crystal & space group & functional & result \\
\hline
trigonal Pb3C2Ge & P3m1, #156 & LDA & density of states within about 0.2 eV of the Fermi level 0.246 states/eV per atom \\
fcc aluminium & - & LAK & density of states within about 0.2 eV of the Fermi level 0.343 states/eV per atom; mean Fermi velocity 15.49 10⁵ m/s \\